DFT results

| Compound | Space group | Case | Theory | Remark | Formation energy [eV] |
|---|---|---|---|---|---|
| TiW7 | P4/mmm | neutral O interstitial, 32-atom cell, Ti-rich | HSE06 | doubtful: it includes the strain energy of another functional's geometry | -0.10 |
| Ga₂In₂PSb₃ | Amm2, orthorhombic | neutral P antisite on the Ga site (PGa) (next to 4 Sb), 32-atom cell, from the pure elements | SevenNet-l3i5 (machine-learned potential) | - | 1.04 |
| FeCo6P4 | P-6m2 | neutral P vacancy (6-fold site), 33-atom cell, from the pure elements | r2SCAN | not the ground state; doubtful: it includes the strain energy of another functional's geometry | 2.34 |
| Ba₂BrInO₃ | P4/nmm, tetragonal | neutral missing O atom (VO) (next to 2 In), 28-atom cell, from the pure elements | MACE-MPA-0+D3(BJ) (machine-learned potential) | - | 4.34 |
| Ba₃Cl₂Er₂O₅ | I4/mmm, tetragonal | neutral missing Ba atom (VBa) (12-fold site), 24-atom cell, from the pure elements | MACE-MPA-0 (machine-learned potential) | - | 4.76 |
| NiRh₇ | Fm3̄m, cubic | neutral missing Rh atom (VRh) (next to 2 Ni and 10 Rh), 32-atom cell, Ni-rich | HSE06 | doubtful: it includes the strain energy of another functional's geometry | 1.66 |
| LaPd₂Y | P4/mmm, tetragonal | neutral interstitial H (Hᵢ), 32-atom cell, from the pure elements | MACE-MPA-0 (machine-learned potential) | - | -0.41 |
| Al₄LaPd₂Ru | R3̄m, rhombohedral | neutral missing La atom (VLa), 32-atom cell, from the pure elements | PBEsol | - | 3.46 |
| GaRuSc | P6̄2m, hexagonal | neutral missing Ga atom (VGa) (next to 6 Ru and 3 Sc), 27-atom cell, from the pure elements | HSE06 | doubtful: it includes the strain energy of another functional's geometry | 3.49 |
| Rh₃SiY₂ | P6₃/mmc, hexagonal | neutral Rh antisite on the Y site (RhY), 36-atom cell, from the pure elements | SOGGA | doubtful: it includes the strain energy of another functional's geometry | 2.12 |
| As₇Ga₈N | R3, rhombohedral | neutral missing Ga atom (VGa) (site 3 of 4), 32-atom cell, from the pure elements | PBEsol+D3 | - | 1.71 |
| RhCuZn6 | Pmm2 | neutral Rh vacancy, 32-atom cell, from the pure elements | r2SCAN | - | 1.72 |
| Bi₃La₆SbTe₂ | C2/m, monoclinic | neutral missing Te atom (VTe), 36-atom cell, from the pure elements | r2SCAN | - | 4.68 |
| Al₈Cr | I4/mmm, tetragonal | neutral interstitial H (Hᵢ), 27-atom cell, Cr-rich | MACE-MPA-0 (machine-learned potential) | - | 0.65 |
| As₃K₂ | Fmmm, orthorhombic | neutral missing K atom (VK) (10-fold site), 30-atom cell, K-rich | vdW-DF-cx | doubtful: it includes the strain energy of another functional's geometry | 2.28 |
| V6CoPd | Pm-3 | neutral Pd-on-Co antisite, 32-atom cell, from the pure elements | r2SCAN | - | -0.11 |